Simulation summary

Formula  Space group  Case  Functional  Remark  Result
Bi3 Sb1 Te6  #166  Ag at an interstitial site, ordered alloy  r2SCAN+rVV10 with HSE06 band edges + a hydrogenic model with r2SCAN's band mass  a lower state may be missing; spin-orbit coupling matters here, and is left out; less sure for a partly filled d or f shell; this method missed its lab check  transition level above valence band (+1/0) 0.70 eV; transition level below conduction band (+1/0) 0.00 eV
rutile GeO2  -  Rh dopant on a Ge site, most favourable atomic arrangement for each defect charge  DFT (r2SCAN)  not checked against measurements  transition level above valence band (+1/0) 0.25 eV; pressure coefficient of the transition level's height above the valence band (+1/0) -1 meV/GPa; pressure coefficient of the transition level's depth below the conduction band (+1/0) 52 meV/GPa
zincite (ZnO)  -  Ir dopant on a Zn site, total magnetic moment 1 μB for q = +2 and 2 μB for q = +1  DFT (r2SCAN)  this method missed its lab check  transition level above valence band (+2/+1) 0.72 eV; transition level below conduction band (+2/+1) 0.54 eV
an extra Y atom in hydrogenated amorphous silicon, with 10% H  -  mean over cells' lowest sites  HSE06 on r2SCAN geometries  not checked against measurements; a learned potential made the glass; charge or spin leaves the guest in some cells  transition level above valence band (+3/+2) 0.12 eV; transition level above valence band (+2/+1) 0.48 eV
cubic Y2O3  #206  vanadium dopant on an Y site, 6-fold O-coordinated Y site, mean distance 2.28 Å, total magnetic moment 1 μB for q = +3 and 0 μB for q = +2  HISS  the host itself traps this carrier about as well; this method missed its lab check  transition level above valence band (+3/+2) 0.82 eV; transition level below conduction band (+3/+2) 5.60 eV
N2 O1 Si2  #36  Li dopant on a Si site  r2SCAN with HSE06 band edges  a charge may not be stable; the host's gap may be too narrow; the carriers probably lie mostly on the host's atoms  transition level above valence band (+1/0) 1.51 eV
zinc blende GaSb  #216  Cr dopant on a Ga site, total magnetic moment 3 μB for q = 0 and 4 μB for q = -1  DFT (r2SCAN)  may be a broken-symmetry spin state; this method missed its lab check  transition level above valence band (0/-1) 0.29 eV; transition level below conduction band (0/-1) 0.13 eV
zinc blende BN  -  Si at an interstitial site  hybrid DFT (HSE06)  a lower state may be missing; the guest may have taken a host atom's site; not converged with the cell's size; the host's gap may be too narrow; this method missed its lab check  transition level above valence band (0/-1) 5.30 eV; transition level below conduction band (0/-1) 0.49 eV
tellurobismuthite (Bi2Te3)  -  Na at an interstitial site  DD-RSH-CAM + a hydrogenic model with r2SCAN's band mass  a lower state may be missing; spin-orbit coupling matters here, and is left out; this method missed its lab check  transition level above valence band (+1/0) 0.70 eV; transition level below conduction band (+1/0) 0.00 eV
diamond-cubic Ge  #227  Al on a lattice site next to Al on a lattice site, total magnetic moment 0 μB for q = 0 and 1 μB for q = -1  HISS  the pair isn't bound at some charges; this method missed its lab check  transition level above valence band (0/-1) 0.05 eV; transition level below conduction band (0/-1) 1.01 eV
O3 W1  #14  Er dopant on a W site  r2SCAN with HSE06 band edges  the host's gap is unsure; the carriers probably lie mostly on the host's atoms; 4f levels left out  transition level above valence band (+1/0) 0.98 eV; transition level below conduction band (+1/0) 2.12 eV
Si_Ge in free-standing puckered monolayer GeS  -  -  dielectric-dependent range-separated hybrid r2SCAN  such values missed their lab check  transition level above valence band (+1/0) 0.72 eV; transition level below conduction band (+1/0) 2.74 eV; transition level relative to the vacuum level (+1/0) -5.42 eV
C  Fd-3m  Co on C's site, net spin 0 μB at charge +1 and 1 μB at charge 0  HISS  this method missed its lab check  transition level above valence band (+1/0) 2.05 eV; transition level below conduction band (+1/0) 3.97 eV
theta-Al2O3  C2/m  vacancy of O, on the O site with 3 Al neighbours at a mean 1.83 Å, net spin 1 μB at charge +1 and 0 μB at charge 0, in a metastable form at charge 0  DD-r2SCAN  one charge is never the lowest (negative U)  transition level above valence band (+1/0) 4.66 eV; transition level below conduction band (+1/0) 3.99 eV
Ge dissolved interstitially in a-Si:H with 10% H  -  mean over the most stable site of each cell  PBEsol on r2SCAN geometries  not checked against measurements; a learned potential made the glass; charge or spin leaves the guest in some cells; a charge between them is left out, as it didn't stay on the guest  transition level above valence band (+2/0) 0.13 eV
rutile SnO2  -  Rh dopant on a Sn site, most favourable atomic arrangement for each defect charge  hybrid DFT (HSE06)  not checked against measurements  transition level above valence band (+1/0) 0.94 eV; pressure coefficient of the transition level's height above the valence band (+1/0) 5 meV/GPa; pressure coefficient of the transition level's depth below the conduction band (+1/0) 50 meV/GPa
α-TeO2  #92  Pt dopant on a Te site  DD-RSH-CAM  not converged with the cell's size; spin-orbit coupling matters here, and is left out; less sure for a partly filled d or f shell; the carriers may be the host's own; a charge may not be stable; the host's gap may be too wide  transition level above valence band (-2/-4) 3.74 eV; transition level below conduction band (-2/-4) 1.23 eV
diamond cubic Si  Fd-3m  Pt on Si's site next to interstitial F, net spin 0 μB at charge +1 and 1 μB at charge 0, in a metastable form at charge 0  HISS  it has rearranged away from the named sites; this method missed its lab check  transition level above valence band (+1/0) 1.04 eV; transition level below conduction band (+1/0) 0.38 eV
wurtzite AlN  P63mc  Ti on Al's site next to interstitial H, net spin 1 μB at charge +1 and 0 μB at charge 0, in a metastable form at charge 0  hybrid DFT (HSE06)  one charge is never the lowest (negative U); a lower electronic state was found  transition level above valence band (+1/0) 4.88 eV; transition level below conduction band (+1/0) 0.72 eV
Ga1 In1 O4 Zn1  #160  Pt at an interstitial site  r2SCAN with HSE06 band edges  a lower state may be missing; spin-orbit coupling matters here, and is left out; less sure for a partly filled d or f shell; the host's gap may be too narrow  transition level above valence band (+2/0) 2.15 eV; transition level below conduction band (+2/0) 0.88 eV
Al8SbAs7  F-43m  interstitial F, an ordered alloy  hybrid DFT (HSE06)  a lower state may be missing; may be too deep; a charge may not be stable; this method missed its lab check  transition level above valence band (0/-1) 0.28 eV; transition level below conduction band (0/-1) 1.39 eV
ordered Ga0.875Al0.125As  #216  K at an interstitial site, ordered alloy  r2SCAN with HSE06 band edges + a hydrogenic model with r2SCAN's band mass  a lower state may be missing; spin-orbit coupling matters here, and is left out  transition level above valence band (+1/0) 1.48 eV; transition level below conduction band (+1/0) 0.01 eV
galena (PbS)  -  Ag at an interstitial site  r2SCAN+rVV10 with HSE06 band edges + a hydrogenic model with r2SCAN's band mass  a lower state may be missing; spin-orbit coupling matters here, and is left out; less sure for a partly filled d or f shell; this method missed its lab check  transition level above valence band (+1/0) 0.80 eV; transition level below conduction band (+1/0) 0.00 eV
monoclinic Ga2O3  -  Li dopant on a Ga site next to a Zr dopant on a Ga site, most favourable atomic arrangement for each defect charge  DFT (r2SCAN)  its two charges lie on unlike sites or axes; not checked against measurements  transition level above valence band (0/-1) 0.48 eV; pressure coefficient of the transition level's height above the valence band (0/-1) 17 meV/GPa; pressure coefficient of the transition level's depth below the conduction band (0/-1) 28 meV/GPa